DFT results

Calculations on orthorhombic TmYPd(001) surface in Pnma, no. 62 with r2SCAN yield a work function Φ of 2.79 eV. With r²SCAN+rVV10, we obtain for monoclinic Zr2Sb2H(20-1) surface in C2/m, no. 12 a work function Φ of 4.25 eV. With HSE06 with spin-orbit coupling where it matters, over all directions, we obtain for Ca5Si2N6 in C2/m an average electron effective mass of 0.89 m0. Calculations on orthorhombic TiTaN in Pmn2_1, no. 31 with r2SCAN yield a compression modulus of 249 GPa.